Computed values

Zr7As4 [P-1], neutral As self-interstitial, 44-atom supercell, Zr-rich conditions / DFT-HSE06 (remark: doubtful: it includes the strain energy of another functional's geometry) / E_f 4.05 eV